First-principles data

Task: estimate the GGA-PBEsol result for zincblende GaN with 16.7% In cation substitution (relaxed lattice parameters and positions (zero stress), one Ga40In8N48 SQS, no configurational averaging) (remark: not checked against measurements).
Answer: unit-cell edge length a 4.578 angstrom